Crystal	Case	Functional	Remark	¹⁷O quadrupolar coupling constant C_Q [MHz]
amorphous InGaZnO4	O atom (bonded to 2 In and 1 Zn; 3.23 Å from the defect) at an O vacancy holding one H (charge +1; as H on metal; the missing O was bonded to 1 In, 1 Ga and 1 Zn; nearest metals Zn at 1.9 Å, Ga at 2.0 Å, In at 2.2 Å, Ga at 2.6 Å and Ga at 2.9 Å)	HSE06 on r2SCAN geometries	such values missed their lab check; a learned potential made the glass	5.99